PET-OMAD-S (machine-learned potential) gives Zn2SeTe in P3m1 (+2% biaxial strain parallel to (10-10)) a volume per atom of 25.8 Å³ per atom. GFN1-xTB (tight binding) predicts that PtNi3Si4 in Cmc21 (remark: doubtful: it relaxed to a cell whose proportions differ from the given one's by over 8%) has a volume per atom of 14.6 Å³ per atom.